DFT results

Task: estimate the transition-state theory on ωB97M-V//r2SCAN+rVV10 result for the reaction C6H6O3P* + H* → C6H6 + HO3P* at a full inhibitor layer of phenylphosphonic acid (bound by PhPO3H2 + OH* → PC6H5O3* + H* + H2O; 3.3 per nm²) on amorphous HfO2 surface bearing 6.7 OH groups per nm² (surface cell area 1.19 nm²) (remark: r2SCAN+rVV10 missed its lab check on layers' densities and losses; one patch of a glass that a learned potential made; other bonds change too; the loss may only thin the layer).
Answer: log10 of the net rate per site in s⁻¹, ignoring competing reactions (150 °C) -19.0, log10 of the net rate per site in s⁻¹, ignoring competing reactions (250 °C) -12.9, log10 of the net rate per site in s⁻¹, ignoring competing reactions (350 °C) -8.7 and log10 of the net rate per site in s⁻¹, ignoring competing reactions (450 °C) -5.7

Task: estimate the transition-state theory on ωB97M-V//r2SCAN+rVV10 result for the reaction N-H* + Hf(MeCp)2Me(OMe) → N-Hf(MeCp)2Me* + MeOH (Hf(MeCp)2Me(OMe) = methoxo(methyl)bis(methylcyclopentadienyl)hafnium) on low-cristobalite SiO2(101) carrying 4.9 surface-bound NH2 species per nm² (surface cell area 1.63 nm², p = 10 Pa) (remark: r2SCAN+rVV10 missed its lab check on sticking probabilities; the slab has a lower form; the surface is metastable, as it has a lower form).
Answer: log10 of the net rate per site in s⁻¹, ignoring competing reactions (150 °C) -7.4, log10 of the net rate per site in s⁻¹, ignoring competing reactions (250 °C) -6.9, log10 of the net rate per site in s⁻¹, ignoring competing reactions (350 °C) -6.6 and log10 of the net rate per site in s⁻¹, ignoring competing reactions (450 °C) -6.3

Q: What does transition-state theory on optB88-vdW//r2SCAN+rVV10 give for the reaction LaCp3 → C15H14La* + H* (by C-H scission, on the surface's metal atoms; LaCp3 = tris(cyclopentadienyl)lanthanum) at a full inhibitor layer of aniline (bound by aniline → C6H6N* + ½ H2; 4.5 per nm²) on clean (100)-oriented TiN surface (surface cell area 1.78 nm², p = 10 Pa) (remark: not checked against measurements; assumes that the H is carried off; its electronic state is in doubt; other bonds change too; with estimated vibrations)?
A: The log10 of the net rate per site in s⁻¹, ignoring competing reactions (150 °C) is -24.9, the log10 of the net rate per site in s⁻¹, ignoring competing reactions (250 °C) is -20.4 and the log10 of the net rate per site in s⁻¹, ignoring competing reactions (350 °C) is -17.3.

Task: estimate the transition-state theory on optB88-vdW//r2SCAN+rVV10 result for the reaction Mo(PhEt)2 → Mo(PhEt)* + PhEt* (Mo(PhEt)2 = bis(ethylbenzene)molybdenum) on bare Co(0001) (1.47 nm² cell, gas at 10 Pa) (remark: r2SCAN+rVV10 missed its lab check on sticking probabilities; from a constrained structure, not a true saddle; the adsorbed molecule has a nearly broken bond; with estimated vibrations).
Answer: Arrhenius activation energy of the reaction from the adsorbed state (250 °C) 0.07 eV and log10 of the rate constant of the reaction from the adsorbed state in s⁻¹ (250 °C) 11.5

Task: estimate the rev-vdW-DF2//r2SCAN+rVV10 result for the reaction [C4H9S]* + MoCl5 → Cl* + [C4H9S]MoCl4 at a full inhibitor layer of butanethiol (bound by BuSH → C4H9S* + ½ H2; 5.0 per nm²) on (110)-oriented Mo with a (2×1) superstructure of O in threefold hollows (one O per two surface Mo atoms) (surface cell area 1.82 nm²) (remark: not checked against measurements; an unconfirmed saddle; the adsorbed precursor is ionized, so this holds only at about one per cell).
Answer: activation barrier (from the adsorbed state) 1.64 eV

Task: estimate the transition-state theory on rev-vdW-DF2//r2SCAN+rVV10 result for the reaction CoCp2 → Co(C5H5)* + C5H5* (CoCp2 = bis(cyclopentadienyl)cobalt) at a full inhibitor layer of bis(dimethylamino)dimethylsilane (bound by SiMe2(NMe2)2 → SiC6H17N2* + ½ H2; 1.9 per nm²) on clean (0001) surface of ruthenium (surface cell area 1.57 nm², p = 10 Pa) (remark: not checked against measurements; from a constrained structure, not a true saddle; the inhibitors move aside, over an unknown barrier; the product can fall back, so it assumes a further step that takes 1 s; with estimated vibrations).
Answer: log10 of the net rate per site in s⁻¹, ignoring competing reactions (150 °C) -19.2, log10 of the net rate per site in s⁻¹, ignoring competing reactions (250 °C) -18.4 and log10 of the net rate per site in s⁻¹, ignoring competing reactions (350 °C) -17.8

Q: What does rev-vdW-DF2//r2SCAN+rVV10 give for tricarbonyl(2,3-dimethylbutadiene)ruthenium adsorbed on Si(110), with one H on each top Si atom (1.25 nm² cell) (remark: not checked against measurements)?
A: The molecular adsorption energy (negative if bound) is -0.44 eV.

Q: What does r2SCAN+rVV10 give for the reaction HfCp2Me2 → HfC11H13* + CH3* (HfCp2Me2 = bis(cyclopentadienyl)dimethylhafnium) at a full inhibitor layer of acetic acid (bound by AcOH → C2H3O2* + ½ H2; 6.7 per nm²), less one molecule per cell, on clean (111) surface of copper (surface cell area 1.48 nm²) (remark: not checked against measurements; an unconfirmed saddle; the inhibitors move aside, over an unknown barrier)?
A: The transition-state energy (relative to the separated reactants) is 1.30 eV, the activation barrier (from the adsorbed state) is 1.89 eV and the shift of the transition-state energy by the inhibitor (inhibited less uninhibited surface, each at its best site) is 1.63 eV.

Task: estimate the r2SCAN+rVV10 result for tetrakis(dimethylamido)hafnium adsorbed on a full inhibitor layer of bis(dimethylamino)dimethylsilane (bound by SiMe2(NMe2)2 + H* → SiC4H12N* + C2H7N; 2.8 per nm²), less one molecule per cell, on OH-terminated wz-CoO(0001), 5.7 bridge-bonded OH per nm², a model for cobalt's native oxide (surface cell area 1.40 nm²) (remark: not checked against measurements).
Answer: molecular adsorption energy (negative if bound) -0.82 eV

Task: estimate the rev-vdW-DF2//r2SCAN+rVV10 result for the reaction O-[C4H12NSi]* + HfCl4 → O-HfCl3* + [C4H12NSi]Cl at a full inhibitor layer of bis(dimethylamino)dimethylsilane (bound by SiMe2(NMe2)2 + H* → SiC4H12N* + C2H7N; 1.4 per nm²), less one molecule per cell, on Cu native-oxide surrogate, Cu2O(100) with 5.6 bridging OH per square nanometer (surface cell area 1.43 nm²) (remark: not checked against measurements).
Answer: transition-state energy (relative to the separated reactants) 0.48 eV, activation barrier (from the adsorbed state) 1.92 eV, reaction energy (from the separated reactants to the adsorbed products) -0.63 eV and reaction energy (from the separated reactants to the separated products) -0.22 eV

Q: What does transition-state theory on HSE06-D3(BJ)//r2SCAN+rVV10 give for bis(ethylcyclopentadienyl)ruthenium adsorbed on a full inhibitor layer of phenol (bound by phenol → C6H5O* + H*; 1.7 per nm²), less one molecule per cell, on amorphous Si3N4 surface with 4.3 NH2 nm⁻² and 4.3 NH nm⁻² (surface cell area 1.16 nm², p = 10 Pa) (remark: not checked against measurements; one patch of a glass that a learned potential made; the slab has a lower form; with estimated vibrations)?
A: The log10 of the equilibrium fractional coverage by the intact molecule, ignoring reactions (250 °C) is -2.1.

Q: What does rev-vdW-DF2//r2SCAN+rVV10 give for the reaction MoCl5 → MoCl4* + Cl* at a full inhibitor layer of 1,2-ethanedithiol (bound by ethanedithiol → C2H5S2* + ½ H2; 3.4 per nm²), less one molecule per cell, on bare W(110) (1.48 nm² cell) (remark: not checked against measurements; other bonds change too; the inhibitors move aside, over an unknown barrier)?
A: The reaction energy (from the separated reactants to the adsorbed products) is -5.56 eV.

Task: estimate the transition-state theory on r2SCAN+rVV10 (no better than guessing on published processes) result for the initial uptake of MoF6 with no inhibitor on Si0.5Ge0.5(100)-(2×1), with one H on each dimer atom versus amorphous Si3N4 with 4.3 NH2 and 4.3 NH per nm² (10 Pa precursor partial pressure) (remark: this method missed its lab check on sticking probabilities; first steps on ideal surfaces, not a film's selectivity; one patch of a glass that a learned potential made; the limits are for a further step that takes 1 s or no time; the slab has a lower form; this approach missed its lab check on selectivity; uptake on H-terminated SiGe may be too high).
Answer: lower limit of log10 of the uptake rate on H-terminated SiGe over that on Si3N4 (250 °C) -7.9 and upper limit of log10 of the uptake rate on H-terminated SiGe over that on Si3N4 (250 °C) -6.3

Task: estimate the rev-vdW-DF2//r2SCAN+rVV10 result for the reaction [C6H6N]* + MoCl5 → Cl* + [C6H6N]MoCl4 at a full inhibitor layer of aniline (bound by aniline + OH* → C6H6N* + H2O; 4.9 per nm²), less one molecule per cell, on OH-terminated wurtzite ZnO(0001) with a bridging hydroxyl density of 5.6 nm⁻² (surface cell area 1.44 nm²) (remark: not checked against measurements; in the adsorbed product the ligand only bridges to the surface; its electronic state is in doubt; other bonds change too; the polar slab has an unscreened field; the reference layer relaxed to a lower form).
Answer: reaction energy (from the separated reactants to the adsorbed products) -1.47 eV

Q: What does ωB97M-V//r2SCAN+rVV10 give for MoF6 adsorbed on (0001) facet of hexagonal La2O3 bearing 10.0 hydroxyl (OH) groups per square nanometer (surface cell area 1.20 nm²) (remark: not checked against measurements; includes a surface proton's move; the slab has a lower form; the surface has many forms, and lower ones may exist)?
A: The molecular adsorption energy (negative if bound) is -3.54 eV.

Q: What does rev-vdW-DF2//r2SCAN+rVV10 give for RuO4 adsorbed on Si0.5Ge0.5(100) terminated with OH on the Si atom and H on the Ge atom of every dimer, on alternate sides of the row (surface cell area 1.22 nm²) (remark: not checked against measurements; a lower, reacted state exists; an electron probably moves on adsorption; one random arrangement of the alloy)?
A: The molecular adsorption energy (negative if bound) is -0.75 eV.